- D022 Al3Ta, Hg(Al) center (site 1 of 2), 1 in 27: SevenNet-l3i5 (machine-learned potential) ΔE_sub 1.44 eV
- Ca2RhPt3Si4 (C222), Hf substituting for Ca, 1 in 6: mBEEF (remark: doubtful: it includes the strain energy of another functional's geometry) ΔE_sub 0.64 eV